First-principles data

Q: What does r2SCAN give for SrSnSe2 in R-3m?
A: The elastic Debye temperature is 249.8 K.

Task: estimate the vdW-DF2 result for AlRu2P in P4/mmm.
Answer: elastic Debye temperature 421.5 K

Task: estimate the PBEsol result for ordered ZnS0.25Se0.5Te0.25 in Pmm2.
Answer: elastic Debye temperature 274.0 K

Q: What does PBEsol give for Sc2ZnGeN4 in Pm?
A: The elastic Debye temperature is 469.7 K.